First-principles data

Task: estimate the PBEsol result for a neutral Ge vacancy in Na6CdGe2 (space group C2/m) (36-atom cell, from the pure elements) (remark: doubtful: the cell isn't fully relaxed).
Answer: E_form 1.1 eV

Task: estimate the PET-OMAD-S (machine-learned potential) result for Mo3WPt4 (space group Fmm2).
Answer: E_form -0.3 eV atom⁻¹

Q: What does r2SCAN give for Ir_Co in TiCoPdGa (space group F-43m) (sublattice concentration 1/8)?
A: The DOS near EF (about ±0.4 eV) is 0.433 states/eV per atom, the electron spin polarization in an energy window around EF is 9.32 %, the net μ_spin per cell is 13.1 μ_B and the largest atomic spin magnetic moment is 1.699 μ_B.

Task: estimate the HSEsol+SOC result for a slab cut parallel to the (001) plane of MgScNi (~8 Å thick, indexed on the ordered crystal's axes, outermost Mg replaced by Cd).
Answer: calculated VBM–CBM gap 0.0 eV